formula  symmetry  functional  remark  result
Al$_2$Te$_4$Zn  P-42m  r2SCAN+rVV10 shifted to the HSE06 gap  -  n$_∞$ 2.73; electronic dielectric constant 7.45; optical constant n at 589 nm 2.99; optical birefringence (λ → ∞) 0.020; Δn at 589 nm 0.017; E$_{onset}$ (direct absorption, α = 1/μm) 2.62 eV
Li2CoSnO4  C2  r2SCAN+U  -  volume 9.7 A^3/atom
C5H8AgBrN2  C2/m  r2SCAN+rVV10  -  E_above_hull 223 meV/atom; E$_{coh}$ 4.30 eV/atom; density ρ 2.57 g/cm^3
AuMg$_4$Rh  C2/m  r²SCAN  -  ε$_2$ at 0.5 eV excluding the intraband (Drude) term 57; ε$_2$ at 0.75 eV excluding the intraband (Drude) term 44; ε$_2$ at 1 eV excluding the intraband (Drude) term 35; ε$_2$ at 1.25 eV excluding the intraband (Drude) term 23; ε$_2$ at 1.5 eV excluding the intraband (Drude) term 15; ε$_2$ at 2 eV excluding the intraband (Drude) term 14
BiSc$_6$Te$_5$  C2/m  r2SCAN+rVV10  -  wavelength at the reflectance minimum 680 nm; reflectance at the dip 24 %
TaRuPt2  I4/mmm  r²SCAN  -  tantalum 5d occupation number per atom 3.8; band center ε_5d − E$_F$ of occupied Ta states -3.56 eV; ruthenium 4d occupation number per atom 7.3; band center ε_4d − E$_F$ of occupied Ru states -2.75 eV; platinum 5d occupation number per atom 8.8; band center ε_5d − E$_F$ of occupied Pt states -4.25 eV
AuBa$_2$Ga$_3$Sn$_4$  P-4m2  r²SCAN  -  enthalpy of formation -0.48 eV/atom
PdPtSn  P2$_1$/m  r²SCAN  -  compression modulus 141 GPa
F$_2$O$_3$Rb$_8$  C2/m  r2SCAN+rVV10  -  electron effective mass along b 0.43 m₀; m$_e$* (24° from [10−1]) 0.45 m₀; m$_e$* (15° from [101]) 0.46 m₀
Cs3Sm2TbSe6  C2/m  r2SCAN+rVV10  -  ΔE(VB1–VB2) 0.00 eV
IrRhSr$_2$Zn$_6$  R-3m  r²SCAN  metallic, and in good metals electrons carry most of the heat  bulk/shear modulus ratio 3.64; v$_l$ 3.74 km s⁻¹; v$_t$ 1.68 km s⁻¹; Debye-averaged speed of sound 1.89 km s⁻¹; T$_{Debye}$ 203 K; κ$_L$,min 0.51 W m-1 K-1
Ca$_4$InRu  C2/c  r²SCAN  -  Ru–Ru nearest-neighbor distance 2.77 Å; distance between the nearest calcium and ruthenium atoms 2.96 Å; distance between the nearest calcium and indium atoms 3.27 Å
Cr$_2$MnMoO$_8$  Cmmm  r2SCAN+U  -  average Bader volume per Mn atom 6.8 Å3; average Bader volume per Cr atom 7.2 Å3; average Bader volume per Mo atom 9.1 Å3; average Bader volume per O atom 11.2 Å3
Ag$_3$STe  P-1  r²SCAN  -  volume 23.0 A^3/atom
BaAgB3S6  Cc  r²SCAN  -  pressure coefficient of the band gap dE_g/dP -61.0 meV/GPa; computed derivative of the band gap with respect to ln V 1.27 eV; computed dE_g^dir/d ln V 1.65 eV; bulk modulus under hydrostatic loading 20.9 GPa
I$_3$NaO$_8$  P-4  HSE06  -  computed minimum direct band gap 4.72 eV; computed band gap including spin-orbit coupling 4.57 eV; computed direct gap E$_g$,dir with spin-orbit coupling included 4.62 eV